DFT results

Crystal & Case & Functional & Remark & Average adsorption energy E$_{ads}$ per H$_2$O molecule, referenced to the clean slab (negative if favourable) [eV] \\
\hline
unsupported (001) nanosheet comprising 8 cationic layers of orthorhombic Pca21-Hf$_{0.5}$Zr$_{0.5}$O$_2$ & slab with 2 H$_2$O taken up per side in a 26 Å² cell, c as the polar axis, Hf planes alternating with Zr planes, positive/negative faces defined as cut & LDA on r²SCAN+rVV10 geometries & the same calculation in r2SCAN+rVV10 missed its lab check; the film left that phase as it relaxed, and what it became depends on the search; rough, as the bare film leaves this phase & -1.939 \\